First-principles data

We ran PBEsol on Mn2ZnS3 (C2/c) (remark: not the ground state) and found that its D_calc is 4.806 g/cm^3, its nearest-neighbor distance averaged over all atoms is 2.487 angstrom, its a is 6.172 angstrom, its b is 10.57 angstrom, its unit-cell parameter c is 6.104 angstrom and its conventional unit-cell parameter β is 109.7 degrees. We ran PBE on Pd3Cu3Sn2 (R-3m) and found that its D_calc is 9.989 g/cm^3, its nearest-neighbor distance averaged over all atoms is 2.682 angstrom, its a is 4.417 angstrom, its unit-cell parameter c is 22.06 angstrom and its ⟨d⟩ from the Pd site to its 8 NNs is 2.748 angstrom.